Simulation summary

Formula  Symmetry  System  Theory  Remark  Result
sapphire (alumina)  -  C–Ga defect pair (C_O–Ga_Al), charge -1, spin 1/2, about C1 symmetry, nucleus: O with 3 Al at 1.85 to 1.93 Å and 1 Ga at 1.94 Å, 3.01 Å from the atom with the most spin  HSE06  -  Fermi contact hyperfine coupling a_iso of ¹⁷O -9.12 MHz; axial component of the ¹⁷O hyperfine tensor, (A∥ − A_iso)/2 -2.59 MHz; ¹⁷O CQ 2.32 MHz; asymmetry of the EFG tensor 0.77; spin density integrated over the atom's Voronoi cell 0.014 electrons; site-projected net spin of s character (PAW sphere) 0.001 electrons
m-zirconia  -  Ga–Si defect pair (Ga_Zr–Si_Zr), charge 0, spin 1/2, about C1 symmetry, nucleus: O with 1 Si at 1.64 Å, 1 Ga at 2.04 Å and 1 Zr at 2.19 Å, 4.25 Å from the atom with the most spin  PBEsol on HSE06 geometries  a lower, rearranged state exists  Fermi contact hyperfine coupling a_iso of ¹⁷O -3.29 MHz; axial component of the ¹⁷O hyperfine tensor, (A∥ − A_iso)/2 -5.61 MHz; ¹⁷O CQ 2.98 MHz; spin density integrated over the atom's Voronoi cell 0.034 electrons
ferroelectric orthorhombic hafnium oxide  -  Zr–O defect pair (Zr_Hf–O_i), charge +1, spin 1/2, about C1 symmetry, nucleus: O with 3 Hf at 2.12 to 2.21 Å and 1 Zr at 2.30 Å, 2.55 Å from the atom with the most spin  PBEsol on HSE06 geometries  this charge is never the stable one; the electron may be partly the host's own  Fermi contact hyperfine coupling a_iso of ¹⁷O -3.42 MHz; axial component of the ¹⁷O hyperfine tensor, (A∥ − A_iso)/2 -3.52 MHz; ¹⁷O CQ -1.14 MHz; spin density integrated over the atom's Voronoi cell 0.020 electrons
HZO (HfZrO4)  Pc  Co-for-Hf substitution (Co_Hf), polar orthorhombic phase, Hf and Zr in alternate (001) planes, charge -2, spin 3/2, about C1 symmetry, nucleus: O with 1 Zr at 2.05 Å, 1 Hf at 2.07 Å and 1 Co at 2.08 Å, 2.08 Å from the atom with the most spin  DD-PBE0 on HSE06 geometries  -  Fermi contact hyperfine coupling a_iso of ¹⁷O -12.0 MHz; axial component of the ¹⁷O hyperfine tensor, (A∥ − A_iso)/2 -2.23 MHz; ¹⁷O CQ 1.71 MHz; spin density integrated over the atom's Voronoi cell 0.035 electrons
hafnium silicate (HfSiO4)  I41/amd  Al–H defect pair (Al_Si–H_i), charge +1, spin 1/2, about C1 symmetry, nucleus: O with 1 Al at 1.81 Å and 2 Hf at 2.20 to 2.33 Å, with the most spin  r2SCAN on HSE06 geometries  in a test radical the isotropic part was over 25% off the all-electron value  Fermi contact hyperfine coupling a_iso of ¹⁷O -82.0 MHz; axial component of the ¹⁷O hyperfine tensor, (A∥ − A_iso)/2 -102 MHz
alpha-quartz silica  -  S–O defect pair (S_O–O_i), charge -1, spin 1/2, about C1 symmetry, nucleus: O with 2 Si at 1.61 to 1.62 Å, 2.8 Å from the atom with the most spin  HSE06  this charge is never the stable one  Fermi contact hyperfine coupling a_iso of ¹⁷O -5.87 MHz; axial component of the ¹⁷O hyperfine tensor, (A∥ − A_iso)/2 -2.53 MHz; ¹⁷O CQ -6.04 MHz; asymmetry of the EFG tensor 0.16; spin density integrated over the atom's Voronoi cell 0.018 electrons; site-projected net spin of s character (PAW sphere) 0.001 electrons